- orthorhombic ZnSiN2 (Pna21), Ta substituting for Zn, 1 in 8: RS-DDH (remark: doubtful) calculated widest gap in the density of states around E_F 3.120 eV, M_tot per cell 1 Bohr magnetons, maximum site-projected spin moment 0.549 Bohr magnetons